First-principles data

According to PBEsol on rescaled r2SCAN geometries, the V_Al–S complex in titanium trialuminide (space group I4/mmm) (minimum-energy Al position, S coordination: 4 Ti + 8 Al) (remark: not checked against measurements) has a vacancy trapping energy of interstitial sulfur neglecting zero-point energy (positive when trapping is favorable) of 4.55 eV and a S–vacancy binding energy (relative to interstitial S, positive for attraction, with r2SCAN ZPE correction) of 4.58 eV.